hexagonal Ga2S3 in P61, -1% biaxial strain in the (11-20) plane / DFT-LDA / calculated band gap: 1.69 eV; vs measured: unstrained Ga2S3 (Cc): band gap 3.2 eV